DFT results

## ordered Al0.75In0.25P (P-43m), (001)-plane biaxial strain: -0.5%
SevenNet-l3i5 (machine-learned potential) results
mean atomic volume: 22.0 Å³/atom